Computed values

amorphous InGaZnO4 of low density (5.53 g/cm³), In atom (bonded to 5 O and 1 H; to 6 O without the defect; 2.00 Å from the defect) at interstitial H (charge -1; as H on metal; nearest metals In at 2.0 Å, In at 2.0 Å, Zn at 2.4 Å, Zn at 2.9 Å and In at 3.1 Å) by HSE06 on r2SCAN geometries (remark: such values missed their lab check, which had only other elements; a learned potential made the glass; usually not the lowest form at this charge) => quadrupole coupling C_Q of ¹¹⁵In -214 MHz